- orthorhombic Nb2O5 (space group No. 59): SevenNet-0 (machine-learned potential) formation energy per atom -2.57 eV atom⁻¹; vs measured: Nb2O5 (phase not stated): formation enthalpy -455.2 kcal/mol (298 K, combustion calorimetry)
- orthorhombic ZnFeNiO4 (space group No. 74): DFT-PBE formation energy per atom -1.16 eV atom⁻¹
- hexagonal ZnY6Ag (space group No. 187): SevenNet-l3i5 (machine-learned potential) formation energy per atom -0.05 eV atom⁻¹
- Sc2YN3 (space group I4/mmm): DFT-PBE formation energy per atom -1.87 eV atom⁻¹
- InAl3O6 (space group R3): DFT-PBE (remark: doubtful: it includes the strain energy of another functional's geometry) formation energy per atom -2.54 eV atom⁻¹
- tetragonal Zr2N2O (space group No. 139): DFT-PBE formation energy per atom -2.20 eV atom⁻¹
- Mg5S4Se (space group I-4m2): PET-OMat-S (machine-learned potential) formation energy per atom -1.38 eV atom⁻¹
- trigonal Ga3InB2N6 (space group No. 156): rev-vdW-DF2 formation energy per atom 0.18 eV atom⁻¹
- BaSrHf2O6 (space group Amm2): DFT-r2SCAN (remark: doubtful: it includes the strain energy of another functional's geometry) formation energy per atom -3.61 eV atom⁻¹
- tetragonal ordered GaTe0.6S0.4 (space group No. 139): DFT-PBEsol formation energy per atom -0.27 eV atom⁻¹
- hexagonal MoSn2 (space group No. 181): MACE-MPA-0 (machine-learned potential) formation energy per atom 0.22 eV atom⁻¹
- rhombohedral HgZnSeTe (space group No. 160): DFT-PBEsol formation energy per atom -0.30 eV atom⁻¹
- cubic Ru7Pt (space group No. 229): DFT-PBEsol formation energy per atom 0.63 eV atom⁻¹
- WTa3SSe7 (space group P3m1): DFT-r2SCAN (remark: doubtful: it includes the strain energy of another functional's geometry) formation energy per atom -0.88 eV atom⁻¹
- L10 NiCu (space group P4/mmm): RPBE (remark: doubtful: it includes the strain energy of another functional's geometry) formation energy per atom 0.06 eV atom⁻¹
- rhombohedral LaPb2TaO6 (space group No. 148): SevenNet-l3i5+D3(BJ) (machine-learned potential) formation energy per atom -2.37 eV atom⁻¹
- tetragonal AuCl (space group No. 139): PET-MAD-S 1.6 (machine-learned potential) (remark: doubtful: it includes the strain energy of another functional's geometry) formation energy per atom -0.01 eV atom⁻¹; vs measured: AuCl (I41/amd): formation enthalpy -34 kJ/mol (298 K)
- cubic PbSi (space group No. 221): DFT-PBEsol (remark: doubtful: it includes the strain energy of another functional's geometry) formation energy per atom 0.54 eV atom⁻¹
- trigonal Cu2FeSSe2 (space group No. 156): PET-OMat-S (machine-learned potential) formation energy per atom -0.11 eV atom⁻¹
- GaAlAsSb (space group P3m1): DFT-PBEsol formation energy per atom -0.18 eV atom⁻¹
- rhombohedral ScGaO3 (space group No. 161): optB88-vdW (remark: doubtful: it includes the strain energy of another functional's geometry) formation energy per atom -2.94 eV atom⁻¹
- monoclinic TiGeSiO6 (space group No. 3): DFT-r2SCAN formation energy per atom -2.66 eV atom⁻¹
- rhombohedral ordered NiGe0.125Si0.875 (space group No. 146): vdW-DF-cx (remark: doubtful: it includes the strain energy of another functional's geometry) formation energy per atom -0.40 eV atom⁻¹
- hexagonal ordered W0.75Mo0.25Se2 (space group No. 187): rVV10 formation energy per atom -0.49 eV atom⁻¹